Computed values

## MeCHO adsorbed on Ru(0001), with a quarter layer of O in hcp hollows (2×2), 0.99 intact molecules per nm²
rev-vdW-DF2 results
minimum O-Ru distance between adsorbate O and surface Ru: 2.12 Å